When neutral v_Nb in Ta2NbCN2 (space group P1, no. 1) (36-atom simulation cell, with respect to the elemental phases) is calculated with GGA-PBE, the E_f is 6.16 eV.